Computed values

Calculations on H in an interstitial position complexed with a B substitutional on Si in 4H-silicon carbide (4H polytype, charge -1, spin 1/2, on the hexagonal site of Si, about C3v symmetry, nucleus: C with 4 Si at 1.88 to 1.89 Å, 3.55 Å from the atom with the most spin, mean of 3 alike) with HSE yield a ¹³C hyperfine tensor eigenvalue with the smallest absolute value of 17.2 MHz, a middle principal component of the carbon-13 HFC tensor (ordered by magnitude) of 17.4 MHz, a ¹³C hyperfine tensor eigenvalue with the largest absolute value of 18.0 MHz and a core-polarization correction to the ¹³C Fermi-contact hyperfine coupling of 0.58 MHz.
With HSE, we obtain for Al at a substitutional site in cubic diamond (carbon) (charge 0, spin 1/2, about C3v symmetry, nucleus: C with 3 C at 1.49 to 1.50 Å and 1 Al at 1.84 Å, with the most spin) a ¹³C hyperfine tensor eigenvalue with the smallest absolute value of 1.86 MHz, a middle principal component of the carbon-13 HFC tensor (ordered by magnitude) of 1.86 MHz, a ¹³C hyperfine tensor eigenvalue with the largest absolute value of 131 MHz and a core-polarization correction to the ¹³C Fermi-contact hyperfine coupling of -50.4 MHz.
Calculations on a C substitutional on O in α-quartz silica (P3221, No. 154) (charge +1, spin 1/2, about C1 symmetry, nucleus: C with 1 O at 1.38 Å and 2 Si at 1.84 to 1.85 Å, part of the defect and with the most spin) with HSE (remark: this charge is never the stable one) yield a ¹³C hyperfine tensor eigenvalue with the smallest absolute value of 39.4 MHz, a middle principal component of the carbon-13 HFC tensor (ordered by magnitude) of 43.0 MHz, a ¹³C hyperfine tensor eigenvalue with the largest absolute value of 244 MHz and a core-polarization correction to the ¹³C Fermi-contact hyperfine coupling of -77.6 MHz.